Computed values

Formula & Space group & System & Theory & Ionization energy [eV] \\
\hline
orthorhombic ZnGeN2 & Pna21 & (100) surface, 10.9 Å film & revPBE+D3(BJ) & 5.4 \\